We ran DFT (r2SCAN) on a Zn atom (bonded to 4 O; 4.00 Å from the defect) at interstitial H (charge -1; as a hydroxyl; nearest metals Zn at 2.5 Å, Zn at 2.5 Å, Zn at 3.2 Å, Ga at 3.6 Å and In at 3.6 Å) in a-InGaZnO4 (low density, 4.75 g/cc) (remark: not checked against measurements; a learned potential made the glass; metals trap two of the electrons, and in HSE06 such forms are almost never as stable as charge +1; without the cell's charged background, about 0.2 eV higher per unit of positive charge; with the core hole its sign may differ) and found that its initial-state Zn 1s binding energy relative to the average for zinc in the defect-free film is 0.01 eV and its ΔEB(Zn 1s, initial state) with respect to the same site in the defect-free cell is -0.03 eV.